Crystal	Space group	Case	Functional	Result
Ag2InGe	#225	lattice fixed to that of Ni2InGe	PBEsol	average nearest-neighbour interatomic distance 2.615 angstrom; average distance from the Ag site to its 8 nearest neighbors 2.615 angstrom
SrAl4	#139	lattice fixed to that of SrGa4	PBEsol	average nearest-neighbour interatomic distance 2.708 angstrom; average first-shell bond length around the Al site 2.599 angstrom
CrN	I4/mmm	-2.4% uniaxial strain along [110], other dimensions held	PBE	average nearest-neighbour interatomic distance 2.023 angstrom; min. Cr–1NN distance 2.023 angstrom; maximum first-shell Cr–neighbour separation r_max 2.073 angstrom
GdLaBr6	-	sheet, on the lattice of GdYBr6	PBE	average nearest-neighbour interatomic distance 2.847 angstrom; out-of-plane distance between the outermost atoms 3.337 angstrom; average distance from the La site to its 6 nearest neighbors 2.942 angstrom
ScTlMo2O8	#164	under uniaxial strain of +2.4% in the [0001] direction, other dimensions fixed	PBEsol	average nearest-neighbour interatomic distance 1.891 angstrom; min. Mo–1NN distance 1.726 angstrom; maximum first-shell Mo–neighbour separation r_max 1.783 angstrom
BaSrZrSnO6	#216	under uniaxial strain of +3% in the [001] direction, other dimensions fixed	PBEsol	average nearest-neighbour interatomic distance 2.240 angstrom; min. Zr–1NN distance 2.069 angstrom; maximum first-shell Zr–neighbour separation r_max 2.124 angstrom
InAlPSb	R3m	on the lattice of InAlAsSb	PBEsol	average nearest-neighbour interatomic distance 2.525 angstrom; average distance from the P site to its 4 nearest neighbors 2.576 angstrom
β-SbO2	-	under uniaxial strain of +3% in the [100] direction, other dimensions fixed	PBEsol	average nearest-neighbour interatomic distance 2.015 angstrom; min. Sb–1NN distance 1.983 angstrom; maximum first-shell Sb–neighbour separation r_max 2.234 angstrom
CeNi2Si2	#139	lattice fixed to that of CeNi2As2	PBEsol	average nearest-neighbour interatomic distance 2.495 angstrom; average distance from the Si site to its 5 nearest neighbors 2.388 angstrom
ordered Rb0.4K0.6Cl	#12	+2% biaxial (001) strain at constant perpendicular cell length	PBEsol	average nearest-neighbour interatomic distance 3.262 angstrom; min. Rb–1NN distance 3.279 angstrom; maximum first-shell Rb–neighbour separation r_max 3.404 angstrom
CuScF4	#166	lattice fixed to that of CuGaF4	PBE	average nearest-neighbour interatomic distance 2.116 angstrom; average distance from the Sc site to its 8 nearest neighbors 2.135 angstrom
Sc2In2Al3N7	#160	-3% biaxial (0001) strain at constant perpendicular cell length	r2SCAN	average nearest-neighbour interatomic distance 2.112 angstrom; min. N–1NN distance 2.043 angstrom; maximum first-shell N–neighbour separation r_max 2.256 angstrom
MoSb2	#58	lattice fixed to that of CrSb2	PBE	average nearest-neighbour interatomic distance 2.679 angstrom; average distance from the Mo site to its 6 nearest neighbors 2.688 angstrom
YSc2Ga2N5	#166	lattice fixed to that of YSc2In2N5	PBE	average nearest-neighbour interatomic distance 2.320 angstrom; average distance from the Ga site to its 6 nearest neighbors 2.297 angstrom
Ba3ZrTi2O9	P4/mmm	+3% shear strain between [100] and [001]	PBEsol	average nearest-neighbour interatomic distance 2.148 angstrom; min. Ti–1NN distance 1.936 angstrom; maximum first-shell Ti–neighbour separation r_max 2.030 angstrom
Ti2Al3C4	#194	lattice fixed to that of Hf2Al3C4	r2SCAN	average nearest-neighbour interatomic distance 2.091 angstrom; average distance from the Ti site to its 6 nearest neighbors 2.340 angstrom
Nb3WO8	#12	-2.25% biaxial (001) strain at constant perpendicular cell length	r2SCAN	average nearest-neighbour interatomic distance 1.968 angstrom; min. O–1NN distance 1.928 angstrom; maximum first-shell O–neighbour separation r_max 2.067 angstrom
LiBi2NbO6	#6	+3% biaxial (010) strain at constant perpendicular cell length	PBEsol	average nearest-neighbour interatomic distance 2.031 angstrom; min. Li–1NN distance 1.974 angstrom; maximum first-shell Li–neighbour separation r_max 2.176 angstrom
Al3P2As	#156	+2.25% [1-100]/[11-20] shear strain	LDA	average nearest-neighbour interatomic distance 2.363 angstrom; min. P–1NN distance 2.353 angstrom; maximum first-shell P–neighbour separation r_max 2.379 angstrom
BiVBr6	-	freestanding sheet, uniaxial strain εxx = +2%, x ∥ shortest lattice vector	PBE	average nearest-neighbour interatomic distance 2.601 angstrom; out-of-plane distance between the outermost atoms 3.036 angstrom; min. Bi–1NN distance 2.875 angstrom; maximum first-shell Bi–neighbour separation r_max 2.897 angstrom; transverse in-plane strain ε_trans -0.981 %
ordered ZrSnTe1.5Se2.5	-	freestanding sheet, lattice fixed to that of Zr2Ti2Te3Se5	PBE	average nearest-neighbour interatomic distance 2.712 angstrom; out-of-plane distance between the outermost atoms 3.946 angstrom; average distance from the Sn site to its 6 nearest neighbors 2.793 angstrom
KAu3S2	#12	under uniaxial strain of +2.25% in the [001] direction, other dimensions fixed	r2SCAN	average nearest-neighbour interatomic distance 2.478 angstrom; min. S–1NN distance 2.308 angstrom; maximum first-shell S–neighbour separation r_max 2.338 angstrom
Li3As	P63/mmc	on the lattice of Li3Sb	PBEsol	average nearest-neighbour interatomic distance 2.712 angstrom; average distance from the As site to its 11 nearest neighbors 2.876 angstrom
MgHg5Se3Te3	#156	lattice fixed to that of MgCd5Se3Te3	PBEsol	average nearest-neighbour interatomic distance 2.679 angstrom; average distance from the Hg site to its 4 nearest neighbors 2.729 angstrom
Rb2NiTe2	#71	+4.5% [100]/[010] shear strain	PBE	average nearest-neighbour interatomic distance 3.003 angstrom; min. Rb–1NN distance 3.685 angstrom; maximum first-shell Rb–neighbour separation r_max 4.750 angstrom
GaPO4	#62	lattice fixed to that of InPO4	r2SCAN	average nearest-neighbour interatomic distance 1.601 angstrom; average distance from the Ga site to its 6 nearest neighbors 2.125 angstrom
InVN2Cl2	#8	-3% biaxial (100) strain at constant perpendicular cell length	PBE+D3(BJ)	average nearest-neighbour interatomic distance 2.050 angstrom; min. N–1NN distance 1.642 angstrom; maximum first-shell N–neighbour separation r_max 2.109 angstrom
TaNb2N3	#8	-2.4% biaxial (001) strain at constant perpendicular cell length	r2SCAN	average nearest-neighbour interatomic distance 2.175 angstrom; min. Nb–1NN distance 2.172 angstrom; maximum first-shell Nb–neighbour separation r_max 2.242 angstrom
WMoTe4	-	sheet, +1% biaxial strain in its plane	PBEsol	average nearest-neighbour interatomic distance 2.730 angstrom; out-of-plane distance between the outermost atoms 4.119 angstrom; min. Te–1NN distance 2.689 angstrom; maximum first-shell Te–neighbour separation r_max 2.823 angstrom
ordered InTe0.5Se0.25S0.25	#156	+4.5% [0001]/[1-100] shear strain	PBE+D3(BJ)	average nearest-neighbour interatomic distance 2.726 angstrom; min. S–1NN distance 2.605 angstrom; maximum first-shell S–neighbour separation r_max 2.610 angstrom
Ge2In2O5	#164	lattice fixed to that of Ge2Ga2O5	rev-vdW-DF2	average nearest-neighbour interatomic distance 2.183 angstrom; average distance from the In site to its 3 nearest neighbors 2.027 angstrom
In2BiSbSe3Te3	-	sheet	PBEsol	average nearest-neighbour interatomic distance 2.771 angstrom; out-of-plane distance between the outermost atoms 7.240 angstrom; length of lattice vector a 4.148 angstrom; b 7.181 angstrom; average first-shell bond length around the In site 2.891 angstrom